- Hg<sub>7</sub>S<sub>2</sub>Se<sub>2</sub>Te<sub>3</sub> [R3m, No. 160]: PET-OMat-S+D3(BJ) (machine-learned potential) elastic modulus C<sub>44</sub> 10.84 GPa, ν<sub>H</sub> 0.370, speed of sound (longitudinal, polycrystalline) 2.806 km/s, polycrystalline shear wave velocity 1.273 km/s, θ<sub>D</sub>^el 136.2 K